crystal, space group, functional, result
SrTiTaIr2, I-4m2, DFT (r2SCAN), states at Fermi level with spin-orbit coupling 0.66 per eV per atom
tetragonal Y₂NiPt₃Ga₄, "P4̄m2, tetragonal", DFT (r2SCAN), states at Fermi level with spin-orbit coupling 0.50 per eV per atom
monoclinic PdPt₂Ge₄, "C2/m, monoclinic", DFT (r2SCAN), states at Fermi level with spin-orbit coupling 0.30 per eV per atom
rhombohedral BaSrSn₆, "R3̄m, rhombohedral", DFT (r2SCAN), states at Fermi level with spin-orbit coupling 0.47 per eV per atom
tetragonal LiBa₂Ag₃Sb₄, "P4̄m2, tetragonal", r2SCAN+rVV10, states at Fermi level with spin-orbit coupling 0.31 per eV per atom
Ni2Pt, Cmcm, DFT (r2SCAN), states at Fermi level with spin-orbit coupling 1.14 per eV per atom; cohesive energy with spin-orbit coupling 4.85 eV/atom
tetragonal MgHf₂Zr₃, "P4/mmm, tetragonal", DFT (r2SCAN), states at Fermi level with spin-orbit coupling 1.03 per eV per atom; cohesive energy with spin-orbit coupling 5.06 eV/atom
rhombohedral Mg₄RhPd₂Au, "R3̄m, rhombohedral", DFT (r2SCAN), states at Fermi level with spin-orbit coupling 0.42 per eV per atom
Sc8PtAg2, C2/m, DFT (r2SCAN), states at Fermi level with spin-orbit coupling 0.45 per eV per atom
CaIn8Bi6, R-3, r2SCAN+rVV10, states at Fermi level with spin-orbit coupling 0.42 per eV per atom
orthorhombic HfCr₆Ge₆, "Amm2, orthorhombic", DFT (r2SCAN), states at Fermi level with spin-orbit coupling 0.49 per eV per atom
Ti4CSb2, I4/mmm, DFT (r2SCAN), states at Fermi level with spin-orbit coupling 0.76 per eV per atom